| Crystal | Space group | Functional | Remark | V/N [Å³ per atom] |
|---|---|---|---|---|
| tetragonal PtPd3Ni4 | I4/mmm | HSE | doubtful | 13.6 |